DFT results

Within PBEsol, orthorhombic Cs2PbSb2 (Ibam, orthorhombic) is found to have a bulk modulus K of 13 GPa.
L12 TiNi3 (Pm-3m, cubic) was studied in PBEsol (remark: doubtful: the average over energy may be far from the value at the Fermi level itself, and can even change the other way), where its electronic DOS in a window of about ±0.2 eV centered on the Fermi energy equals 0.493 states/eV per atom and its average band velocity magnitude at EF equals 1.906 10⁵ m/s.
Within optB88-vdW, cubic Ba3MgO (Pm-3m, cubic) is found to have a bulk modulus K of 30 GPa.
Al4AsSbBi2 (P2/m) was studied in PBEsol, where its bulk modulus K equals 64 GPa.